When the reactant complex of the gas-phase protolysis MoO2(NH2)Br + NH3 → MoO2(NH2)2 + HBr (singlet) is calculated with ωB97M-V//ωB97X-D3(BJ) (remark: not checked against measurements), the H − H(separated reactants) at 298 K is -54.5 kJ/mol. We ran ωB97M-V//ωB97X-D3(BJ) on the product complex of the gas-phase ligand exchange Nb(CH3)F4 + Al(CH3)3 → Nb(CH3)2F3 + Al(CH3)2F (singlet) (remark: not checked against measurements) and found that its H − H(separated reactants) at 298 K is -139.7 kJ/mol. When the entrance-channel complex of the protolysis HfCl<sub>4</sub>(g) + HN(CH<sub>3</sub>)<sub>2</sub>(g) → Hf(N(CH<sub>3</sub>)<sub>2</sub>)Cl<sub>3</sub>(g) + HCl(g) (spin multiplicity 1) is calculated with PBE0-D3(BJ)//ωB97X-D3(BJ) (remark: not checked against measurements), the H − H(separated reactants) at 298 K is -106.6 kJ/mol. We ran PBE0-D3(BJ)//ωB97X-D3(BJ) on an intermediate of the gas-phase reaction Hf(CH3)2Cp2 + SiCl(OSiH3)3 → Hf(CH3)2CpCl + Si(OSiH3)3(cyclo[CHCHCHCHCH]) (singlet, whose only reacting bonds are the old Hf-C and the new Si-C; second reactant: a molecular model of a chloride; surface modeled: silica) (remark: not checked against measurements) and found that its H − H(separated reactants) at 298 K is 119.2 kJ/mol.